Q: What does GFN1-xTB (tight binding) give for Si₅C [Cm]?
A: The V/N is 18.3 Å³/atom.

Task: estimate the DFT-PBEsol result for Na₂Fe₂OS₂ [I4/mmm].
Answer: V/N 15.1 Å³/atom

Task: estimate the DFT-HSE06 result for BaLaCu2Ge2 [P-3m1].
Answer: theoretical electronic band gap 0.00 eV

Task: estimate the DFT-HSE06 result for Mg₂STe [P3m1] (+1.5% isotropic strain within the (0001) plane).
Answer: V/N 28.2 Å³/atom

Q: What does DFT-HSE06 give for TaNb4 [I4/m]?
A: The compression modulus is 188 GPa.

Task: estimate the r2SCAN+rVV10 result for Ga3Al2P4Bi [R3m].
Answer: DOS within ~0.2 eV of E_F 0.090 states/eV per atom

Task: estimate the SCAN+rVV10 result for Tl₂H₂I₃Br [Fmm2] (-1% isotropic strain within the (001) plane).
Answer: strain-induced change in total energy 0.814 meV/atom and average in-plane stress (σ_xx + σ_yy)/2 (tensile > 0) -0.353 GPa

Task: estimate the DFT-HSE06 result for LaIrGe₃ [I4mm].
Answer: formation enthalpy -0.83 eV/atom

Task: estimate the DFT-PBEsol result for SrPtGa [P63/mmc].
Answer: V/N 23.3 Å³/atom

Task: estimate the PET-OMat-S+D3(BJ) (machine-learned potential) result for CsKMg2As2 [P4mm].
Answer: lowest zone-center optical phonon frequency (negative if imaginary) 69.00 cm-1

Q: What does MACE-MPA-0 (machine-learned potential) give for Sn2Ge3S2Se3 [R3m] (remark: doubtful: the cell is unstable against strain in DFT)?
A: The elastic stiffness coefficient c44 is 15.84 GPa, the Poisson's ratio (Voigt–Reuss–Hill average) is 0.304, the longitudinal sound speed in the polycrystalline material is 2.971 km s⁻¹, the speed of sound (shear waves, polycrystal) is 1.577 km s⁻¹ and the Debye characteristic temperature from elastic data is 180.6 K.

Q: What does DFT-r2SCAN give for molybdenum monoarsenide [P6̄m2] (uniaxial strain ε = -2% along [0001])?
A: The theoretical electronic band gap is 0.00 eV.

Task: estimate the DFT-HSE06 result for K₄Na₂PBi [P6̄m2] (remark: without LO-TO splitting).
Answer: highest phonon wavenumber at q = 0 (without LO–TO splitting) 172 cm-1

Q: What does MACE-MPA-0 (machine-learned potential) give for Ti₂VSi₂Ge [Cmmm] (remark: without LO-TO splitting)?
A: The highest phonon wavenumber at q = 0 (without LO–TO splitting) is 357 cm-1.

Q: What does SCAN+rVV10 give for KHClI [Pm] (external pressure of 8 GPa)?
A: The theoretical E_g (direct) is 3.749 eV.

Q: What does SevenNet-l3i5 (machine-learned potential) give for ZnHgSe2 [P3m1]?
A: The V/N is 27.2 Å³/atom.